First-principles data

[r²SCAN] RhGa4Al (space group I4/mcm): density of states N(E) averaged over approximately EF ± 0.4 eV = 0.343 states/eV per atom
[MVS] In5Se6 (space group C2/m): density of states N(E) averaged over approximately EF ± 0.4 eV = 0.226 states/eV per atom
[HSE06] TiTaNb (space group P3m1): density of states N(E) averaged over approximately EF ± 0.4 eV = 1.049 states/eV per atom
[PBEsol] tetragonal SrCuO2, vanadium on the Sr site, 1 out of 8: density of states N(E) averaged over approximately EF ± 0.4 eV = 0.233 states/eV per atom, spin polarisation near the Fermi level = 28.92 %, net spin magnetisation per cell = 1.333 μB, largest local magnetic moment (spin contribution) = 1.192 μB